Simulation summary

Compound  Symmetry  Method  Theoretical smallest direct gap [eV]  observed
Li1 O3 Ta1  P4/mbm, No. 127  PBEsol  2.666  Li1 O3 Ta1 (R3c): smallest direct gap = 4.9 eV (298 K)